Computed values

Formula  Space group  Case  Method  Valley factor for n-type carriers
LiTaIrGa  F-43m  carriers: electrons  PBEsol, with HSE06's band energies  3.0
Al3AsP2  I-4m2  carriers: electrons  PBEsol, with HSE06's band energies  2.5